Calculated properties

Fe$_{2}$Cu$_{4}$SeS$_{3}$ [Cm] by HSE06 (remark: doubtful: it includes the strain energy of another functional's geometry) => formation energy 0.04 eV per atom
Zr$_{2}$TiWS$_{8}$ [P$\bar{3}$m1] by r²SCAN+D3(BJ) => density 4.535 g cm⁻³, average nearest-neighbor distance ⟨d$_{NN}$⟩ 2.489 Å, lattice parameter a 3.503 Å, unit-cell parameter c 23.11 Å, average distance from the W site to its 6 nearest neighbors 2.461 Å
C$_{6}$H$_{4}$BrNO [P2$_{1}$], at p = 4 GPa by B3LYP => calculated minimum direct band gap 2.817 eV
C10H14N4O3 [P-1] by rVV10 => lattice parameter a 4.693 Å, b-axis length 8.550 Å, unit-cell parameter c 14.69 Å, density 1.385 g cm⁻³, average nearest-neighbor distance ⟨d$_{NN}$⟩ 1.104 Å, shortest center-to-vertex distance in the H coordination polyhedron 0.975 Å
Nb6Mg3Ag [Amm2] by r2SCAN => Debye temperature Θ$_{D}$ from the average sound velocity 319.0 K
Hg5Se4Te [R3m], +3% biaxial strain in the (0001) plane by AM05 => mean atomic volume 32.3 Å3/atom
ZnGa$_{2}$S$_{4}$ (zinc thiogallate) [P$\bar{3}$m1], at p = 8 GPa by HSE06+D3 => calculated energy band gap 1.76 eV
Cu2TiSe2Te [Imm2], -1.5% biaxial strain in the (001) plane by HSE06 => calculated energy band gap 1.22 eV